Simulation summary

formula  symmetry  case  functional  computed direct band gap [eV]
tetragonal In4GaAs4Sb  #119  (100) slab, film 8.6 angstroms in thickness  HSE  1.178
HgGa2Se2  -  (010) thin film, t_film ≈ 9 Å, surface ∥ parent {11-20}_hex, S replacing the outermost Se  sX-LDA  1.084
CdZnS2  P-4m2  -  r²SCAN  1.917
tetragonal MgTl2SiTe4  #121  -  r2SCAN+SOC  0.775